RPBE + harmonic transition-state theory on rescaled r²SCAN geometries and vibrations predicts that N_i diffusion in tetragonal WSi2 (space group I4/mmm, No. 139) (direction of minimum diffusion coefficient: [001]) (remark: not checked against measurements) has a log10 of the diffusion coefficient in m²/s at 100 °C of -26.6, a log10 of the diffusion coefficient in m²/s at 400 °C of -16.8, a log10 of the diffusion coefficient in m²/s at 800 °C of -12.3, an apparent activation energy of the diffusion coefficient at 400 °C of 1.62 eV and a log₁₀[D₀/(m² s⁻¹)] at 400 °C of -4.7.